DFT results

A Ca–Li defect pair (Ca_Ga–Li_i) in monoclinic Ga2O3 (charge +1, spin 1/2, on the Ga site with 6 O at a mean 2.00 Å, about C1 symmetry, nucleus: Ca with 6 O at 2.14 to 2.31 Å, part of the defect, 2.31 Å from the atom with the most spin) was studied in r²SCAN on HSE06 geometries, where its quadrupole coupling eQVzz/h of ⁴³Ca equals -3.76 MHz and its net spin on the atom (in its Voronoi cell) equals -0.003 electrons.
A Ca–Ge defect pair (Ca_Al–Ge_Al) in α-Al2O3 (charge +2, spin 1, about C1 symmetry, nucleus: Ca with 6 O at 2.07 to 2.35 Å, part of the defect, 4.13 Å from the atom with the most spin) was studied in DD-PBE0 on HSE06 geometries, where its quadrupole coupling eQVzz/h of ⁴³Ca equals 4.36 MHz and its net spin on the atom (in its Voronoi cell) equals 0.028 electrons.